Simulation summary

Compound & Case & Method & Result \\
\hline
diamond (C) & Be_C–N_C pair, charge +1, spin 1, about C3v symmetry, nucleus: C with 4 C at 1.51 to 1.55 Å, 1.51 Å from the atom with the most spin, mean of 6 alike & DD-PBE0 on HSE06 geometries & ¹³C isotropic hyperfine parameter a_iso -1.14 MHz; dipolar part of the ¹³C hyperfine interaction, (A∥ − A_iso)/2 2.01 MHz; Voronoi spin population of the atom 0.026 electrons \\
4H-SiC & Zn_Si, 4H polytype, charge -1, spin 1/2, on the hexagonal site of Si, about Cs symmetry, nucleus: C with 4 Si at 1.88 to 1.90 Å, 6.32 Å from the atom with the most spin, mean of 2 alike & HSE & ¹³C isotropic hyperfine parameter a_iso 3.84 MHz; dipolar part of the ¹³C hyperfine interaction, (A∥ − A_iso)/2 2.64 MHz; Voronoi spin population of the atom 0.022 electrons; spin-up minus spin-down s occupation in the atom's PAW sphere 0.001 electrons; p-projected spin magnetization within the atom's PAW sphere 0.014 electrons \\